First-principles data

r2SCAN gives a neutral Se-on-I antisite (SeI) (site 1 of 2) in Ba<sub>4</sub>I<sub>2</sub>PdSe in P2/m, #10 (32-atom cell) a density of states within about 0.4 eV of the Fermi level of 0.641 states/eV per atom.
r2SCAN predicts that Sr substituting for Ca (SrCa) in Ca<sub>2</sub>CuO<sub>3</sub> in Immm, #71 (1 in 10) has a density of states within about 0.4 eV of the Fermi level of 0.126 states/eV per atom.
PBEsol predicts that the (110) face of NbRh<sub>8</sub> in I4/mmm, #139 (11.4 Å film) has a surface energy of 2.66 J/m².
PBEsol predicts that CuNi<sub>3</sub>PdSc in R3m, #160 has a volume of 12.6 Å³ per atom.